Calculations on orthorhombic ZrTi2 (Cmcm) with r2SCAN yield a mean Bader charge on zirconium atoms of -0.02 e and a mean Bader charge on titanium atoms of 0.01 e.

Calculations on Sr3CaPa2P6 (C2/m) with r2SCAN+rVV10 yield a mean Bader charge on strontium atoms of 1.43 e, a mean Bader charge on calcium atoms of 1.45 e, a mean Bader charge on protactinium atoms of 2.02 e and a mean Bader charge on phosphorus atoms of -1.63 e.

Calculations on cubic Ca3Ni4Ga4 (I-43m) with r2SCAN yield a mean Bader charge on calcium atoms of 1.36 e, a mean Bader charge on nickel atoms of -0.63 e and a mean Bader charge on gallium atoms of -0.39 e.

Calculations on trigonal Ba2Pd12Bi7 (P-3) with r2SCAN yield a mean Bader charge on barium atoms of 1.31 e, a mean Bader charge on palladium atoms of -0.39 e and a mean Bader charge on bismuth atoms of 0.29 e.

Calculations on tetragonal K2CdGeTe4 (I-42m) with r2SCAN+rVV10 yield a mean Bader charge on potassium atoms of 0.79 e, a mean Bader charge on cadmium atoms of 0.60 e, a mean Bader charge on germanium atoms of 0.46 e and a mean Bader charge on tellurium atoms of -0.66 e.

Calculations on Rb2Pb2Te2S (C2/m) with r2SCAN+rVV10 yield a mean Bader charge on rubidium atoms of 0.80 e, a mean Bader charge on lead atoms of 0.72 e, a mean Bader charge on tellurium atoms of -0.92 e and a mean Bader charge on sulfur atoms of -1.20 e.

Calculations on tetragonal Cs2(UO2)2(SeO4)3 (P-42_1m) with r2SCAN yield a mean Bader charge on cesium atoms of 0.94 e, a mean Bader charge on uranium atoms of 3.12 e, a mean Bader charge on selenium atoms of 2.99 e and a mean Bader charge on oxygen atoms of -1.07 e.

Calculations on monoclinic Cu2GaCl6 (C2/m) with r2SCAN+U+rVV10 yield a mean Bader charge on copper atoms of 0.81 e, a mean Bader charge on gallium atoms of 1.65 e and a mean Bader charge on chlorine atoms of -0.54 e.

With r2SCAN, we obtain for orthorhombic Ba2Pd4Al3 (Cmce) a mean Bader charge on barium atoms of 1.15 e, a mean Bader charge on palladium atoms of -1.45 e and a mean Bader charge on aluminum atoms of 1.16 e.

Calculations on tetragonal YMg2Cu2 (I4/mmm) with r2SCAN yield a mean Bader charge on yttrium atoms of 1.68 e, a mean Bader charge on magnesium atoms of 1.35 e and a mean Bader charge on copper atoms of -2.19 e.

With r2SCAN, we obtain for monoclinic NiInTaSe3 (P2_1/m) a mean Bader charge on nickel atoms of 0.14 e, a mean Bader charge on indium atoms of 0.64 e, a mean Bader charge on tantalum atoms of 1.73 e and a mean Bader charge on selenium atoms of -0.84 e.

Calculations on orthorhombic YCu3Te3 (Pnnm) with r2SCAN yield a mean Bader charge on yttrium atoms of 1.79 e, a mean Bader charge on copper atoms of 0.15 e and a mean Bader charge on tellurium atoms of -0.75 e.

With r2SCAN, we obtain for Sc2Fe2Ga (Immm) a mean Bader charge on scandium atoms of 1.44 e, a mean Bader charge on iron atoms of -1.05 e and a mean Bader charge on gallium atoms of -0.79 e.

With r2SCAN+U, we obtain for orthorhombic MgFe2O2(BO3) (Pbam) a mean Bader charge on magnesium atoms of 1.76 e, a mean Bader charge on iron atoms of 1.70 e, a mean Bader charge on boron atoms of 2.41 e and a mean Bader charge on oxygen atoms of -1.51 e.

Calculations on orthorhombic Cs2Bi2ZnSe5 (Pnma) with r2SCAN+rVV10 yield a mean Bader charge on cesium atoms of 0.79 e, a mean Bader charge on bismuth atoms of 1.18 e, a mean Bader charge on zinc atoms of 0.78 e and a mean Bader charge on selenium atoms of -0.94 e.

Calculations on tetragonal RbTl2HgBr5 (I4/mcm) with r2SCAN+rVV10 yield a mean Bader charge on rubidium atoms of 0.86 e, a mean Bader charge on thallium atoms of 0.69 e, a mean Bader charge on mercury atoms of 0.67 e and a mean Bader charge on bromine atoms of -0.58 e.